First-principles data

[r²SCAN+rVV10] free-standing TiO₂ in the rutile structure (P42/mnm, (100) slab, thickness = 6 cation layers), (2×2) cell, 5 HF(ads)/54 Å² on each side (remark: not checked against measurements): mean bond length in cation layer 1 (counted from the surface, mean of both faces) = 1.917 Å, mean bond length in cation layer 2 (counted from the surface, mean of both faces) = 1.946 Å, mean bond length in cation layer 3 (counted from the surface, mean of both faces) = 1.951 Å
[r²SCAN+rVV10] substrate-free (0001) slab of 4 cation planes cut from hexagonal La₂O₃ (space group P-3m1), Miller indices referred to a 3.9 × 3.9 × 6.1 Å cell, under -2% biaxial strain, clean surfaces (remark: not checked against measurements): mean bond length in cation layer 1 (counted from the surface, mean of both faces) = 2.405 Å, mean bond length in cation layer 2 (counted from the surface, mean of both faces) = 2.429 Å